First-principles data

## clean Co(0001), 3-hexyne adsorbed, 0.84 nm² cell
rev-vdW-DF2//r2SCAN+rVV10 results
remark: this method missed its lab check on desorption
molecular adsorption energy (negative if bound): -2.91 eV

## a-Ta2O5 slab with 4.7 surface OH per nm², bis(ethylcyclopentadienyl)ruthenium adsorbed on a full inhibitor layer of ethanol (bound by EtOH + OH* → C2H5O* + H2O; 4.7 per nm²), less one molecule per cell,, 1.27 nm² cell
ωB97M-V//r2SCAN+rVV10 results
remark: not checked against measurements; one patch of a glass that a learned potential made; the slab has a lower form
molecular adsorption energy (negative if bound): -0.99 eV

## a-HfO2 slab with 6.7 surface OH per nm², methoxo(methyl)bis(methylcyclopentadienyl)hafnium adsorbed on a full inhibitor layer of trimethoxy(propyl)silane (bound by Si(nPr)(OMe)3 + H* → SiC5H13O2* + CH4O; 2.5 per nm²), less one molecule per cell,, 1.19 nm² cell
r2SCAN+rVV10 results
remark: not checked against measurements; one patch of a glass that a learned potential made
molecular adsorption energy (negative if bound): -1.11 eV

## a-TiO2 slab with 4.1 surface OH per nm², MoCl5 adsorbed on a full inhibitor layer of trimethoxy(propyl)silane (bound by Si(nPr)(OMe)3 + H* → SiC5H13O2* + CH4O; 2.0 per nm²), 1.46 nm² cell
rev-vdW-DF2//r2SCAN+rVV10 results
remark: not checked against measurements; one patch of a glass that a learned potential made
molecular adsorption energy (negative if bound): -0.69 eV